DFT results

PBE0 predicts that Pb3HfZrTiO9 in P3m1 (remark: doubtful: it includes the strain energy of another functional's geometry) has an energy of mixing from Pb3Zr2TiO9 and Pb3Hf2TiO9 in the P3m1 structure of 0.624 meV/atom.